Calculated properties

Q: What does vdW-DF-cx give for a neutral P-on-N antisite (site 5 of 5) in Ga5AlN5P (Cm) (36-atom cell)?
A: The calculated ε(lowest unoccupied) − ε(highest occupied) is 0.000 eV.

Q: What does PBEsol0 give for a Ge_As center (site 2 of 6) in InAl2As3 (P3m1, no. 156) (substituted fraction x = 1/24)?
A: The calculated ε(lowest unoccupied) − ε(highest occupied) is 0.000 eV.